DFT results

cubic Co25Al4 [I-43m]; DFT-r2SCAN; Bader volume averaged over Co sites 12.0 Å³; Bader volume averaged over Al sites 5.9 Å³
tetragonal WSi2 [I4/mmm]; DFT-r2SCAN; W 5d PDOS at EF (states/eV/W atom) 0.13; Si 3p PDOS at EF (states/eV/Si atom) 0.029
rhombohedral RbNaTlBi [R3m]; r2SCAN with spin–orbit coupling; r2SCAN-calculated gap including spin-orbit effects 0.08 eV
orthorhombic V3W [Immm]; DFT-r2SCAN; real permittivity ε′ at 633 nm 0.57; imaginary part of the dielectric constant at a wavelength of 633 nm 25
monoclinic TaW [P2_1/m]; DFT-r2SCAN; C11 318 GPa; C12 220 GPa; C13 204 GPa; C22 358 GPa; C23 205 GPa; C33 380 GPa
monoclinic C13H10CuN2O4 [P2_1]; r2SCAN+rVV10; conduction-band mass along the layers 7.3 m_0; electron DOS mass mde 7.9 m_0; effective conduction band density of states (300 K) 5.6e+20 cm⁻³; gap to the next-higher conduction band in the same spin channel 0.00 eV; energy separation to the opposite-spin conduction band minimum 1.57 eV; hole eff. mass 21 m_0
cubic CrGa4 [Im-3m]; DFT-r2SCAN; Cr 3d PDOS at EF (states/eV/Cr atom) 0.25; Ga 4s PDOS at EF (states/eV/Ga atom) 0.002; Ga 4p PDOS at EF (states/eV/Ga atom) 0.031
tetragonal Ti4GaSi [P4/mcc]; DFT-r2SCAN; Ga–Ga nearest-neighbor distance 2.48 Å; Si–Si nearest-neighbor distance 2.48 Å; Ti–Si nearest-neighbor distance 2.63 Å